Computed values

compound	space group	case	theory	ionization energy [eV]
BiSF	Pnma, #62	two-dimensional structure, 2 layers	LDA	6.27